Calculated properties

compound & space group & case & theory & remark & result \\
\hline
aqueous HO2⁻ etch step that breaks the Si-O bond of the SiO2 model cluster SiF3-OSi(OH)3 but not the etchant's O-O bond & - & 3 further explicit waters, etchant at 1 mol/L, an alternative to the lowest path found, associative path & LC-ωPBE-D3(BJ)/SMD//B3LYP-D4 & this method missed its lab check; the vibrations don't confirm a saddle & Gibbs energy barrier at 25 °C (largest rise from the reactants or any minimum reached first) 55.4 kJ/mol \\
thermal ALD of MoSi2 on Si-terminated tetragonal MoSi2(112) from MoH2Cp2, then SiH3N(CH3)2 & - & doses: 10 Pa for 2 s then 100 Pa for 10 s, with 5 s purges & a mean-field microkinetic model on RPBE//rev-vdW-DF2 (worse than guessing on published processes) & this model missed its lab check; growth from the precursor alone may be false; the model has no sink for the precursor's carbon, so any that stays limits growth; saturation is unsure, as dense layers rebuild the surface; no growth of MoSi2; that may be false, as this functional puts deposition too far uphill & net Mo growth per cycle (400 °C) 0.00 atoms/nm²; net Si growth per cycle (400 °C) 0.00 atoms/nm² \\
a-InGaZnO4 (low density, 5.24 g/cc) & - & Ga atom (bonded to 4 O; 3.01 Å from the defect) at interstitial H (charge -1; as H on metal; nearest metals In at 1.8 Å, In at 2.8 Å, Ga at 3.0 Å, Zn at 3.2 Å and In at 3.3 Å) & LAK on r2SCAN geometries & such values missed their lab check; a learned potential made the glass; usually not the lowest form at this charge; includes a lasting rearrangement of the glass & quadrupole coupling C_Q of ⁷¹Ga -20.8 MHz \\
amorphous In-Ga-Zn-O (In:Ga:Zn = 4:2:3) & - & O atom (bonded to 3 In and 1 Ga; 2.78 Å from the defect) at an O vacancy holding one H (charge +1; as H on metal; the missing O was bonded to 3 In and 1 Zn; nearest metals In at 2.1 Å, In at 2.3 Å, Zn at 2.3 Å, In at 2.4 Å and Zn at 3.2 Å) & r2SCAN meta-GGA & not checked against measurements; a learned potential made the glass; without the cell's charged background, about 0.2 eV higher per unit of positive charge; with the core hole its sign may differ & initial-state O 1s binding-energy shift (relative to its element's mean in the defect-free film) 0.37 eV; initial-state O 1s binding-energy shift (relative to the same atom without the defect) 0.24 eV \\
bare a-Al2O3 surface & - & surface Al atom (bonded to 4 O; 2.4 Å below the adsorbate-free surface's top heavy atom) beside reacted SiCl4 (split into Cl2Si (on O) and 2 × Cl (on Al)), coverage 0.90 per nm² & PBEsol ΔSCF on r2SCAN+rVV10 geometries & its lab check passed, but had no case like this; one small patch, and a learned potential made the glass; its calibration, in a metal, may not carry over; other products may be lower & core-level Al 2p3/2 binding energy (from the vacuum level of the adsorbate-free surface, calibrated to one measured line) 80.37 eV \\
gas-phase reaction [ZnMe(NMe2)]2 → 2 ZnMe(NMe2) & - & - & r2SCAN-D4//PBE0-D3(BJ) & not checked against measurements & dissociation enthalpy at 298 K 122.6 kJ/mol \\
isolated slab with 4 metal-atom layers built from bulk P21/c Hf0.5Zr0.5O2 in the (001) orientation & - & Hf and Zr in alternate planes, with 2 H2O taken up on each face per 27 Å² cell & one-shot HSE06 on r2SCAN+rVV10 orbitals and geometries & the same calculation in r2SCAN+rVV10 missed its lab check & surface energy (mean of both faces, relative to the crystal and free H2O at 0 K) 0.03 J/m2; energy change from the bare film (per H2O taken up, negative if favorable) -1.235 eV \\
amorphous Ga-Zn oxide (Ga:Zn = 1:2) & - & O atom (bonded to 2 Ga and 2 Zn; to 2 Ga and 1 Zn without the defect; 2.66 Å from the defect) at an O vacancy holding two H (charge 0; as two H on metals; the missing O was bonded to 2 Ga and 1 Zn; nearest metals Ga at 1.8 Å, Zn at 2.0 Å, Zn at 2.5 Å, Zn at 2.6 Å and Zn at 3.5 Å) & LAK on r2SCAN geometries & such values missed their lab check; a learned potential made the glass; includes a lasting rearrangement of the glass & quadrupole coupling C_Q of ¹⁷O 3.55 MHz \\
cristobalite-like GeSe2 & I-42d & Ta on Ge's site, in the growth that favours it most, with chemical potentials relative to the elements of -1.97 eV for Ta and -0.06 eV for Ge & r2SCAN+rVV10 with HSE06 band edges & an unsure finite-size correction; not checked against measurements & formation energy with Fermi level at valence band top (charge -4) 10.02 eV; formation energy with Fermi level at valence band top (charge -5) 12.61 eV \\
polar orthorhombic (Pca21) HfO2 with Ce on 37.5% of the cation sites & - & stress-free, one quasi-random Hf20Ce12O64 cell, single domain, axis 1 the long one and 3 along the polarization as counted from fluorite & r2SCAN+rVV10 & not checked against measurements; the polar phase is strongly distorted & piezoelectric constant d31 12.0 pm/V; piezoelectric constant d32 2.3 pm/V; piezoelectric constant d15 2.9 pm/V; piezoelectric constant d24 11.9 pm/V \\
gas-phase reaction Ru(chd)(CO)2 + Si(OOH)(OSiH3)3 → RuH(OOSi(OSiH3)3)(chd)(CO)2 & - & second reactant: a molecular model of a hydroperoxide; surface modeled: silica; chd: 1,3-cyclohexadiene & PW6B95-D3(BJ)//ωB97X-D3(BJ) & not checked against measurements & activation enthalpy at 298 K (from separated reactants, singlet path) 51.1 kJ/mol \\
B4 ZnO & - & nearest-neighbor Si_Zn–V_Zn pair, charge +1, spin 1/2, about C1 symmetry, nucleus: Zn with 4 O at 1.94 to 2.00 Å, 2.0 Å from the atom with the most spin, the higher in isotropic coupling's size of 2 such & DD-PBE0 on HSE06 geometries & the isotropic part lacks core polarization & isotropic ⁶⁷Zn hyperfine coupling a -19.2 MHz; axial ⁶⁷Zn hyperfine coupling b (A∥ = a + 2b) -1.92 MHz \\
amorphous SiO2 with 4.1 F per nm² & - & etch step (*O)2SiF2 + HF(g) + NH3(g) → (*O)SiF3 + *OH + NH3(g) (HF breaking the Si-O back bond, with NH3 as the proton's relay), at the Si that starts bonded to F at 1.56, F at 1.58, O at 1.60 and O at 1.61 Å, whose 1.61 Å bond breaks, 1.45 nm² cell & r2SCAN+rVV10 & this method missed its lab check on barriers; a barrierless path may exist; a higher saddle may lie on the way; one patch of a glass that a learned potential made; one site of one small amorphous model; the saddle covers only a later part of the step; the saddle covers only part of the step; the surface is metastable, as it has a lower form & reverse barrier (from the adsorbed products) 0.06 eV \\
wz-AlN:Mg,Zr with 16.7% Mg and 16.7% Zr as percentages of all cation sites & - & (0001) film at -1% biaxial strain, one quasi-random Al32Mg8Zr8N48 cell & DFT (PBEsol) & not checked against measurements & longitudinal sound speed along c at open circuit 8.58 km/s \\
diamond-cubic Ge & Fd-3m & Ru on Ge's site & r2SCAN with HSE06 band edges & an unsure finite-size correction; spin-orbit coupling matters here, and is left out; less sure for a partly filled d or f shell; this method missed its lab check & transition level above valence band (0/-1) 0.58 eV; transition level below conduction band (0/-1) 0.18 eV \\
am-Ga2O3 & - & O atom (neighbours Ga at 1.89 Å (which has 5 O), Ga at 1.89 Å (3 O), Ga at 1.92 Å (6 O); 2.79 Å from the defect) at interstitial H (charge -1; as H on metal; nearest metals Ga at 1.6 Å, Ga at 2.4 Å, Ga at 2.6 Å, Ga at 2.9 Å and Ga at 2.9 Å) & LAK on r2SCAN geometries & such values missed their lab check; a learned potential made the glass; the structure isn't a minimum in HSE06; usually not the lowest form at this charge & quadrupole coupling C_Q of ¹⁷O 5.14 MHz; field-gradient asymmetry η 0.54 \\
bare W(110) & - & HfCl4 adsorbed on a full inhibitor layer of 1,2,4-triazole (bound by triazole → C2H3N3*; 2.7 per nm²), less one molecule per cell,, 1.48 nm² cell & r2SCAN+rVV10 & not checked against measurements & molecular adsorption energy (negative if bound) -3.39 eV \\
the aqueous conversion of [MoO2(C2H4NO2)(OH)(H2O)] (distorted octahedral, singlet, ligand bound by 1 amine N and 1 carboxyl O) to [MoO2(C2H4NO2)(OH)] (trigonal bipyramidal, singlet, ligand bound by 1 amine N and 1 carboxyl O) & - & balanced by liquid water; ligand, in any protonation state: glycinate & r2SCAN-D4/SMD//B3LYP-D4 with no outer waters & not checked against measurements & standard Gibbs energy change at 25 °C 4.0 kJ/mol \\
amorphous In-Ga-Zn-O (In:Ga:Zn = 2:1:2) & - & O atom (bonded to 2 Ga and 1 Zn at 1.79 to 1.98 Å), defect-free, quenched sample 3 & r2SCAN with semicore states & such values missed their lab check; a learned potential made the glass & quadrupole coupling C_Q of ¹⁷O 2.75 MHz \\
the gas-phase ion-pair formation e⁻ + B(SiH3)Cl2 → BCl2⁺ + SiH3⁻ + e⁻ & - & - & CCSD(T)//ωB97X-D3(BJ) & not checked against measurements & thermochemical threshold energy at 0 K 9.63 eV \\
gas-phase reaction WF3(OH)3 → WF3(OH)2 + OH & - & - & a collision-limit estimate on r2SCAN-D4//PBE0-D3(BJ) & not checked against measurements & log10 of an upper bound on the high-pressure rate constant in s⁻¹ (200 °C) -23.7; log10 of an upper bound on the high-pressure rate constant in s⁻¹ (300 °C) -16.3; log10 of an upper bound on the high-pressure rate constant in s⁻¹ (400 °C) -11.2 \\
dissociation step [Co(H2O2)(O2)(H2O)4]⁺ = [Co(HO2)(O2)(H2O)4] + H⁺ (aqueous) & - & ligand, in any protonation state: peroxide & r2SCAN-D4/SMD//B3LYP-D4 with no outer waters and a literature proton hydration energy & the same calculation in ωB97M-V/SMD missed its lab check; the method's mean absolute error on like measurements is 4.0 log units; a ligand is largely a radical, so the oxidation state is only formal & pKa at 25 °C 3.7 \\
the reaction TiI3* → TiI2* + I* on Si-terminated C54-TiSi2(111) & - & - & r2SCAN+rVV10//rev-vdW-DF2 & the same calculation in rev-vdW-DF2 missed its lab check & activation barrier from the adsorbed reactant 0.42 eV \\
rutile TiO2 supercell (8 formula units) with 2 La and 1 Mo substituting for Ti atoms & - & lowest arrangement found, stress-free, space group P1, the ideal rutile cell's axes a ≤ b & DFT-LDA & not checked against measurements; the rutile cell is partly reconstructed; the cell is polar, so this may be a frozen ferroelectric's response; undoped rutile TiO2 comes out much too soft; includes local shifts around the defects & ionic polarization from formal charges 31.3 μC/cm² \\
hexagonal RuScGe & P-62m, hexagonal & r2SCAN structure & r2SCAN meta-GGA & - & ballistic conductance per area (across the (0001) plane) 0.538 ×10¹⁵ S/m²; ballistic conductance per area (across the (10-10) plane) 0.0548 ×10¹⁵ S/m²; ballistic conductance per area (across the (11-20) plane) 0.0559 ×10¹⁵ S/m²; ballistic conductance per area (across the (10-11) plane) 0.467 ×10¹⁵ S/m² \\
gas-phase reaction GeMe3(CF3) → GeMe3 + CF3 & - & - & CCSD(T)//PBE0-D3(BJ) & - & bond dissociation enthalpy at 298 K 348.9 kJ/mol \\
amorphous In-Ga-Zn-O (In:Ga:Zn = 3:1:1) & - & In atom (bonded to 5 O; to 6 O without the defect; 2.69 Å from the defect) at an O vacancy (charge 0; the missing O was bonded to 2 In and 1 Zn; nearest metals In at 2.0 Å, Zn at 2.1 Å, In at 2.6 Å, In at 2.7 Å and Ga at 3.4 Å) & r2SCAN meta-GGA & such values missed their lab check, which had only other elements; a learned potential made the glass; it may ionize in a larger cell & quadrupole coupling C_Q of ¹¹⁵In 163 MHz; field-gradient asymmetry η 0.84 \\
anatase TiO2/SnO2 (001) superlattice & - & 1 and 1 cation planes in turn, stress-free, space group I-4m2 & HSE06 on r2SCAN+rVV10 geometries & not checked against measurements & calculated band gap 3.99 eV \\
gas-phase dissociation MoCp2(NH2)⁺ → MoCp(NH2) + Cp⁺ & - & - & ωB97M-V//ωB97X-D3(BJ) & not checked against measurements & dissociation energy at 0 K 6.65 eV \\
(0001)-oriented β-Si3N4 with surface concentrations of 6.0 × 10¹⁴ NH2/cm² and 6.0 × 10¹⁴ NH/cm² & - & C atom (in C9H17N2Zr; bonded to 3 H and N; one of 4 alike) of the adsorbed product of the step N-H* + ZrCp(NMe2)3 → N-Zr(C5H5)(NMe2)2* + HNMe2, coverage 0.67 per nm² & r2SCAN on r2SCAN+rVV10 geometries & the product may have lower forms & Bader charge of C (ground state) 0.32 e; Bader charge of C (with the core hole, counting its charge) -0.74 e; adsorbate's gain of Bader electrons with the core hole (which overstates the charge transfer) 0.10; range of the initial-state C 1s shifts over the like atoms (highest less lowest) 0.13 eV \\
an isolated pair of neutral Li and Hf atoms & - & lowest electronic state found, head-on collision, by centre-of-mass energy & scalar-relativistic r2SCAN & not checked against measurements; lacks spin-orbit coupling, which matters here & distance of closest approach (at 1 eV) 1.883 Å; distance of closest approach (at 3 eV) 1.609 Å; distance of closest approach (at 10 eV) 1.273 Å; distance of closest approach (at 30 eV) 1.012 Å; distance of closest approach (at 100 eV) 0.741 Å \\
Si-doped t-ZrO2 (P42/nmc, 6.25% Si on cation sites) & - & clamped to the polar phase's (111) plane at +1% biaxial strain, in its own lowest orientation, one quasi-random Zr30Si2O64 cell & r2SCAN+rVV10 & not checked against measurements; the tetragonal cell is distorted, and is tetragonal only on average & shortest edge of the pseudocubic cell 5.065 Å; middle edge of the pseudocubic cell 5.108 Å; longest edge of the pseudocubic cell 5.222 Å \\